Simulation summary

With DFT-r2SCAN, we obtain for an O atom (bonded to 1 Ga and 3 Zn; 3.41 Å from the defect) at an O vacancy (charge +2; the missing O was bonded to 1 In, 1 Ga and 1 Zn; nearest metals In at 2.3 Å, Zn at 2.4 Å, Ga at 2.8 Å, In at 3.1 Å and Ga at 3.4 Å) in amorphous InGaZnO4 of low density (5.24 g/cm³) (remark: such values missed their lab check; a learned potential made the glass) a quadrupole coupling C_Q of ¹⁷O of 2.16 MHz and a field-gradient asymmetry η of 0.65.